First-principles data

Q: What does PBEsol give for a neutral P-on-Ga antisite in InGaAl2P4 (Pm) (32-atom cell, from the pure elements)?
A: The formation energy is 2.40 eV.

Q: What does PBEsol+D3(BJ) give for the wurtzite indium antimonide (10-10) surface (d_slab = 8.1 Å) (remark: doubtful: it includes the strain energy of another functional's geometry)?
A: The surface energy is 0.57 J/m2.